B2GP-PLYP-D3(BJ)//ωB97X-D3(BJ) gives the appearance of F⁺ from gaseous C2F5CN under electron impact (co-products: CF2CF2CN + 2 e⁻) (parent molecule: pentafluoropropionitrile) (remark: this method's mean absolute error is over its lab check's limit) a thermochemical threshold energy at 0 K of 22.58 eV.
r2SCAN+rVV10 with HSE06 band edges gives chlorine in an interstitial position in GeAsSe (Pnna) (at the chemical-potential limit giving the lowest formation energy, Δμ(Cl) = -1.36 eV (elemental reference)) (remark: a lower state may be missing; not converged with the cell's size; not checked against measurements) a formation energy with Fermi level at valence band top (charge +1) of 0.53 eV, a formation energy with Fermi level at valence band top (charge 0) of 1.93 eV, a formation energy with Fermi level at valence band top (charge -1) of 3.19 eV and a formation energy with Fermi level in mid gap of 1.67 eV.
r2SCAN predicts that V_O with added F near the a-HfO2/a-In3GaZn2O8 interface (distance from interface 1 into the amorphous In3GaZn2O8: 0.5 Å) (remark: one site in one model; a lower structure may be missing; not checked against measurements) has a passivation reaction energy (negative if exothermic) exchanging atoms with F2 molecules (Fermi level at mid-gap of amorphous In3GaZn2O8) of -4.69 eV and a passivation reaction energy (negative if exothermic) from HF, releasing 1/2 H2 (Fermi level at mid-gap of amorphous In3GaZn2O8) of -1.87 eV.
r2SCAN-D4//ωB97X-D3(BJ) gives the dipolar dissociation (DD) channel e⁻ + CHClI → H⁻ + [CClI]⁺ + e⁻ (gas phase) (remark: not checked against measurements) a thermochemical threshold energy at 0 K of 11.53 eV.
ωB97X-D3(BJ) predicts that gaseous MoO(NH2)⁺ (triplet, cation of: amidooxomolybdenum) has a Hirshfeld charge on the Mo atom of 1.17 e, a Hirshfeld charge on the O atom of -0.21 e, a Hirshfeld charge on the amido ligand of 0.04 e, a Hirshfeld spin population on the Mo atom of 1.90, a Hirshfeld spin population on the O atom of -0.02 and a Hirshfeld spin population on the amido ligand of 0.12.
r2SCAN predicts that silver at the Σ3 (111)[1-10] symmetric tilt grain boundary in fcc copper (1 solute atom per 0.66 nm²) (remark: not checked against measurements) has a free-surface segregation energy from a substitutional site in bulk Cu (negative if bound) (solute at its most stable site on either fracture surface) of -0.58 eV.
HSE06 predicts that Ga on Si's site next to Ga on Si's site in diamond cubic Si (Fd-3m) (charge -1, spin 1/2, about D3d symmetry, nucleus: Si with 4 Si at 2.35 to 2.36 Å, 5.87 Å from the atom with the most spin, mean of 6 alike) (remark: the isotropic part lacks core polarization) has a principal ²⁹Si hyperfine value (smallest in size) of -5.93 MHz, a principal ²⁹Si hyperfine value (middle in size) of -6.20 MHz and a principal ²⁹Si hyperfine value (largest in size) of -10.8 MHz.
HSE06 ΔSCF on r2SCAN geometries predicts that an In atom (neighbours O at 2.04, 2.12, 2.23 and 2.28 Å; H at 1.86 Å; nearest metal Zn at 3.09 Å; 1.86 Å from the defect) at an O vacancy holding two H (charge 0; as two H on metals; the missing O was bonded to 3 In and 1 Zn; nearest metals In at 1.9 Å, In at 2.5 Å, In at 2.5 Å, Zn at 2.6 Å and In at 3.6 Å) in amorphous In-Ga-Zn oxide (In:Ga:Zn = 5:1:3) (remark: not checked against measurements; a learned potential made the glass) has a core-level In 3d binding-energy shift (relative to its element's mean in the defect-free film) of 0.32 eV.
r2SCAN on HSE06 geometries predicts that a magnesium monovacancy in MgO (Fm-3m) (charge 0, spin 1, about D4h symmetry, nucleus: Mg with 6 O at 2.04 to 2.14 Å, 2.14 Å from the atom with the most spin, mean of 8 alike) (remark: HSE06, which gave the structure, may spread the hole too far) has a quadrupole coupling eQVzz/h of ²⁵Mg of 2.26 MHz and a net spin on the atom (in its Voronoi cell) of -0.005 electrons.
HSE06 on r2SCAN geometries gives an In atom (bonded to 4 O; 3.37 Å from the defect) at interstitial H (charge -1; as H on metal; nearest metals Zn at 1.7 Å, Zn at 1.8 Å, In at 3.1 Å, In at 3.4 Å and Zn at 3.7 Å) in a-InGaZnO4 (low density, 5.24 g/cc) (remark: such values missed their lab check, which had only other elements; a learned potential made the glass; the structure isn't a minimum in HSE06; usually not the lowest form at this charge; includes a lasting rearrangement of the glass) a quadrupole coupling C_Q of ¹¹⁵In of -353 MHz.
optB86b-vdW predicts that a parallel bilayer of InSe in AbbA AbbA stacking (+4% in-plane biaxial strain, sites labeled bottom to top, uppercase for anions and lowercase for cations) (remark: not checked against measurements; sensitive to the choice of valence shells) has an energy relative to AbbA BccB stacking of 117.13 meV per unit cell and an interlayer spacing between the facing atomic planes of 3.780 Å.
HSE06 on r2SCAN geometries gives an H atom (neighbours Ga at 1.66 Å (which has 4 O), In at 2.17 Å (4 O); nearest O at 2.38 and 2.51 Å) at an O vacancy holding one H (charge 0; as H on metal; the missing O was bonded to 2 Ga and 1 Zn; nearest metals Ga at 1.9 Å, Zn at 2.5 Å, Ga at 2.7 Å, Zn at 3.1 Å and Zn at 3.2 Å) in amorphous 1:1:2 indium-gallium-zinc oxide (remark: not checked against measurements; a learned potential made the glass; this form is never the stable one in HSE06) an isotropic ¹H hyperfine coupling of 13.2 MHz, a principal ¹H hyperfine value (smallest in size) of 11.2 MHz, a principal ¹H hyperfine value (middle in size) of 11.3 MHz and a principal ¹H hyperfine value (largest in size) of 17.0 MHz.
r2SCAN predicts that O-covered IrAl(110) (CsCl structure type), 7.9 O atoms nm⁻², random deposition followed by annealing (sample-averaged (N = 2), 101 Å² surface area per cell) has a mean Al-O bond length between added atoms and the substrate of 1.79 Å and a mean Ir-O bond length between added atoms and the substrate of 2.19 Å.
LAK on r2SCAN geometries gives an O atom (bonded to 2 In and 1 Ga at 1.83 to 2.16 Å) in amorphous 2:2:1 indium-gallium-zinc oxide (quenched, defect-free, sample ID 1) (remark: such values missed their lab check; a learned potential made the glass) a quadrupole coupling C_Q of ¹⁷O of 4.35 MHz.
r2SCAN+rVV10 predicts that a surface O atom (bonded to Si, and to Hf of the adsorbate; 0.4 Å below the adsorbate-free surface's top heavy atom) beside the adsorbed product of the step Hf-O-H* + HfCl4 → Hf-O-HfCl3* + HCl (earlier: HfCl4 binds at O-H and loses Cl as HCl, then H2O replaces the grafted group's Cl with OH, releasing HCl (three times)) on (101) surface of α-cristobalite SiO2 with a single-silanol density of 4.9 nm⁻² (surface concentration Γ = 0.61 nm⁻²) (remark: the product may have lower forms) has a bond length O-Si of 1.62 Å and a bond length O-Hf (to the adsorbate) of 1.93 Å.
RPBE gives the TiN(100)-supported Ru_6 cluster (bare support) (before reaction with the surface) (remark: the same calculation in r2SCAN+rVV10 missed its lab check) an energy of the heaped or upright form less the flat-lying form of -0.46 eV.
PBE0-D3(BJ) predicts that gaseous GaMe2(NC4H8) (NC4H8: pyrrolidino) has a dipole moment of 0.15 D, a HOMO energy of -6.00 eV, a computed HOMO-LUMO gap of 5.65 eV, a zero-point energy of 500.3 kJ/mol, a standard entropy at 298 K of 447 J/(mol K) and a harmonic wavenumber of the strongest infrared band of 2957 cm-1.
optB88-vdW on rev-vdW-DF2 geometries predicts that an ordered monolayer of the amine C12H27N (R-NH2 → RNH2*, R = dodecyl) on bare Co(0001) substrate (5.44 molecules/nm², 2 per cell) (remark: this kind of calculation missed its lab check; such changes were mostly too negative; noisy by about 0.05 eV) has a change in work function on coating of -3.23 eV.
rev-vdW-DF2 gives an ordered monolayer of the thiol C4H10S (R-SH → RS* + H*, R = butyl, H* on a surface anion) on clean Cu2O(111) surface (4.84 molecules/nm², 3 per cell) (remark: this kind of calculation missed its lab check; such changes were mostly too negative; a non-stoichiometric surface may be more stable; the molecules pull a cation off the surface, and may etch it) a change in work function on coating (the step in the vacuum level, with no band bending) of -1.07 eV.
PBEsol predicts that the band of the Al-O stretch of OH bonded to two Al (mixed with the motion of the slab's own bonds; one mode per cell) at the reacting site after the step O-H* + SiCl4 → O-SiCl3* + HCl on hydroxylated α-Al2O3(0001), with 15.3 bridging OH per nm² (1.4 nm² cell) (remark: the product may have lower forms) has a mean length of the stretching bonds of 1.814 Å.
transition-state theory on rev-vdW-DF2//r2SCAN+rVV10 gives trimethoxy(propyl)silane adsorbed on amorphous TiO2 film surface with an areal OH density of 4.1/nm² (in-plane cell area 1.46 nm²) (remark: not checked against measurements; one patch of a glass that a learned potential made) a Arrhenius activation energy of molecular desorption (250 °C) of 1.06 eV, a log10 of the rate constant of molecular desorption in s⁻¹ (150 °C) of 7.8, a log10 of the rate constant of molecular desorption in s⁻¹ (250 °C) of 10.2, a log10 of the rate constant of molecular desorption in s⁻¹ (350 °C) of 11.9 and a log10 of the rate constant of molecular desorption in s⁻¹ (450 °C) of 13.0.
B2GP-PLYP-D3(BJ)//ωB97X-D3(BJ) gives the gas-phase dissociative ionization e⁻ + SiMe(OEt)2 → Si(OEt)2 + CH3⁺ + 2 e⁻ (remark: not checked against measurements) a thermochemical threshold energy at 0 K of 11.46 eV.
HSE06 on r2SCAN geometries gives an O atom (neighbours Ga at 1.83 Å (which has 4 O), Ga at 1.86 Å (3 O), Zn at 1.86 Å (4 O); 3.09 Å from the defect) at an O vacancy (charge +1; the missing O was bonded to 2 Ga and 1 Zn; nearest metals Zn at 1.8 Å, Ga at 1.8 Å, Ga at 2.3 Å, Zn at 3.5 Å and In at 3.6 Å) in amorphous 1:4:1 indium-gallium-zinc oxide (remark: not checked against measurements; a learned potential made the glass; this form is never the stable one in HSE06) an isotropic ¹⁷O hyperfine coupling of -60.0 MHz, a principal ¹⁷O hyperfine value (smallest in size) of -49.6 MHz, a principal ¹⁷O hyperfine value (middle in size) of -50.1 MHz and a principal ¹⁷O hyperfine value (largest in size) of -80.1 MHz.
harmonic transition-state theory on RPBE//rev-vdW-DF2 predicts that the reaction SiClI* → SiI* + Cl* on Si-terminated C54-TiSi2(111) (remark: no saddle was found on the path) has a log10 of the forward rate constant in s⁻¹ (200 °C) of 5.6, a log10 of the forward rate constant in s⁻¹ (300 °C) of 7.0, a log10 of the forward rate constant in s⁻¹ (400 °C) of 8.0 and a log10 of the backward rate constant in s⁻¹ (300 °C, per site at unit coverages) of 8.6.
r2SCAN predicts that diffusion of the Co self-interstitial along the Σ11 (113)[1-10] symmetric tilt grain boundary in fluorite CoSi2 (remark: not checked against measurements) has a segregation energy from the same defect in bulk CoSi2 (negative if bound) of 0.22 eV.
B2GP-PLYP-D3(BJ)//ωB97X-D3(BJ) gives the gas-phase dissociative ionization e⁻ + TiCpF → TiCp⁺ + F + 2 e⁻ (remark: not checked against measurements) a thermochemical threshold energy at 0 K of 12.26 eV.
harmonic transition-state theory on r2SCAN+rVV10//rev-vdW-DF2 gives CH2CHC(ads) → CHCHC(ads) + H(ads) on Al-terminated θ-phase CuAl2(001) (remark: the same calculation in rev-vdW-DF2 missed its lab check on barriers) a log10 of the forward rate constant in s⁻¹ (200 °C) of -0.7, a log10 of the forward rate constant in s⁻¹ (300 °C) of 1.7, a log10 of the forward rate constant in s⁻¹ (400 °C) of 3.4 and a log10 of the backward rate constant in s⁻¹ (300 °C, per site at unit coverages) of 6.7.
ωB97X-D3(BJ) predicts that gaseous RhCp(CO)2 (name: dicarbonyl(cyclopentadienyl)rhodium) has a Hirshfeld charge on the Rh atom of 0.21 e, a Hirshfeld charge on the cyclopentadienyl ligand of -0.08 e and a Hirshfeld charge on each carbonyl ligand of -0.07 e.
HSE06 on r2SCAN+rVV10 geometries gives a free-standing (101) film of 8 cation layers cut from polar orthorhombic (Pca21) ZrO2 (polar axis c, with 1 × (O²⁻ added on the positive face and O²⁻ taken off on the negative face) per 37 Å² cell) (remark: not checked against measurements) an energy of the crystal that it was cut from relative to the bulk monoclinic (P21/c) phase of 62.7 meV per cation, a vacuum level at the polarization's positive face minus that at its negative face of 1.34 eV and a change in ionisation energy from the bare film (from the bulk band edge, mean of both faces) of -0.72 eV.
transition-state theory on HSE06-D3(BJ)//r2SCAN+rVV10 predicts that the reaction [C2H5O]* + Ru(EtCp)2 → EtCp* + [C2H5O]Ru(EtCp) (Ru(EtCp)2 = bis(ethylcyclopentadienyl)ruthenium) at a full inhibitor layer of ethanol (bound by EtOH + OH* → C2H5O* + H2O; 4.7 per nm²) on amorphous Ta2O5 film surface with an areal OH density of 4.7/nm² (surface cell area 1.27 nm², p = 10 Pa) (remark: not checked against measurements; from a constrained structure, not a true saddle; one patch of a glass that a learned potential made; the products lie above the transition state; the slab has a lower form; with estimated vibrations) has a Arrhenius activation energy of the reaction from the adsorbed state (250 °C) of 2.88 eV, a log10 of the rate constant of the reaction from the adsorbed state in s⁻¹ (250 °C) of -15.7 and a log10 of the reaction probability per collision (250 °C) of -28.4.
transition-state theory on rev-vdW-DF2//r2SCAN+rVV10 gives tris(cyclopentadienyl)lanthanum adsorbed on clean tungsten (110) surface (surface cell area 1.13 nm², p = 10 Pa) (remark: this method missed its lab check on desorption; crowded by its periodic images; the adsorbed molecule has a nearly broken bond) a log10 of the equilibrium fractional coverage by the intact molecule, ignoring reactions (250 °C) of 0.0.
r2SCAN+rVV10 predicts that the reaction AsH2* + H* → AsH* + H2(g) (elimination from an adsorbed fragment; the group's H leaves with the other site's H) at a threefold atom at the trench's edge and the dimer atom that it bears (Ga-AsH2 and As-H) on otherwise pristine GaAs(001)-(2×4)β2 (in-plane supercell area 2.55 nm²) (remark: not checked against measurements) has a reaction energy (to the separated products, at the best site found) of 0.69 eV.